Calculated properties

We ran DFT-PBEsol on a pair made of a Sn dopant on an In site and a vacant In site (Sn_{In}–Va_{In}) in cubic InP (F-43m, no. 216) (lowest-energy structure on the migration pathway) (remark: the same calculation in r2SCAN missed its lab check) and found that its relaxation volume (charge -2, Fermi level at the valence band top) is -28.1 Å³ and its relaxation volume (charge -2, Fermi level at the conduction band bottom) is -53.8 Å³.